Simulation summary

MgCdGe2P4 [I-4] | r²SCAN (remark: doubtful) | mean electron mass 0.39 electron masses
lead lanthanum niobium oxide Pb2LaNbO6 [I4/m] | TASK | mean electron mass 0.39 electron masses
lanthanum yttrium oxide LaYO4 [Cm] | vdW-DF-cx | mean electron mass 1.22 electron masses
HfPbGe2O8 [P2/m] | r²SCAN | mean electron mass 0.24 electron masses